{"compound": "TiWCo6", "space_group": "P-6m2", "method": "PBEsol", "remark": "without LO-TO splitting", "highest zone-center phonon [cm-1]": 319}
{"compound": "K3OI", "space_group": "Pm-3m, no. 221", "system": "under 2 GPa", "method": "PBEsol", "remark": "without LO-TO splitting", "highest zone-center phonon [cm-1]": 258}
{"compound": "HfRuPtSi2", "space_group": "I-4m2, no. 119", "method": "PET-OMAD-S (machine-learned potential)", "remark": "without LO-TO splitting", "highest zone-center phonon [cm-1]": 581}
{"compound": "NaN3", "space_group": "R-3m", "method": "SevenNet-l3i5+D3(BJ) (machine-learned potential)", "remark": "without LO-TO splitting", "highest zone-center phonon [cm-1]": 2211}
{"compound": "Ni3Pb2S2", "space_group": "R-3m, no. 166", "method": "PBEsol", "remark": "without LO-TO splitting", "highest zone-center phonon [cm-1]": 387}
{"compound": "rock-salt HfN", "space_group": "Fm-3m", "system": "+3% uniaxial strain along [001]", "method": "PBEsol", "remark": "without LO-TO splitting", "highest zone-center phonon [cm-1]": 513}
{"compound": "TiTaNbAl5", "space_group": "P4/mmm, no. 123", "method": "PET-OMAD-S (machine-learned potential)", "remark": "without LO-TO splitting", "highest zone-center phonon [cm-1]": 321}
{"compound": "CdCl2", "space_group": "R-3m, no. 166", "system": "under 1.5 GPa", "method": "PBE+D3(BJ)", "remark": "without LO-TO splitting", "highest zone-center phonon [cm-1]": 237}